- α-alumina, C<sub>Al</sub>-Ge<sub>Al</sub> complex, charge -1, spin 1/2, about C3 symmetry: PBEsol on HSE06 geometries (remark: this charge is never the stable one) total aluminum spin population 0.03 electrons, total carbon spin population 0.03 electrons, total germanium spin population 0.43 electrons, total oxygen spin population 0.51 electrons
- a-In-Ga-O (cation ratio In:Ga = 1:5), Ga atom (bonded to 4 O; 3.85 Å from the defect) at an O vacancy holding one H (charge -1; as H on metal; the missing O was bonded to 1 In and 2 Ga; nearest metals In at 1.9 Å, Ga at 2.0 Å, Ga at 2.8 Å, Ga at 3.5 Å and Ga at 3.6 Å): HSE06 on r²SCAN geometries (remark: such values missed their lab check; a learned potential made the glass; it may ionize in a larger cell; metals trap two of the electrons, and in HSE06 such forms are almost never as stable as charge +1) C_Q (e²qQ/h) of ⁷¹Ga -12.3 MHz
- an O vacancy near the interface of amorphous HfO2 on amorphous SiO2 (model 2), 0.3 Å into the amorphous HfO2 from interface 1, total charge 0, reaction: the O vacancy + H2 → 2 H on its cations: r²SCAN+rVV10 (remark: one path at one site in one model; the H2 is bound to the site; may include a change elsewhere in the stack; the start was held apart, and is no minimum; not checked against measurements) energy change from the isolated neutral site and gaseous H<sub>2</sub> to the initial state 0.76 eV
- amorphous In-Ga-Zn oxide (In:Ga:Zn = 1:3:2), Ga atom (bonded to 4 O; 3.69 Å from the defect) at an O vacancy with one H 3.8 Å away (charge -1; as H on metal; the missing O was bonded to 3 Ga; the metals nearest to the vacant site are Ga at 1.4 Å, In at 2.1 Å, Zn at 2.4 Å, Ga at 3.3 Å and Ga at 3.4 Å): HSE06 on r²SCAN geometries (remark: such values missed their lab check; a learned potential made the glass; metals trap two of the electrons, and in HSE06 such forms are almost never as stable as charge +1; the sign means little, as η is near 1) C_Q (e²qQ/h) of ⁷¹Ga -10.1 MHz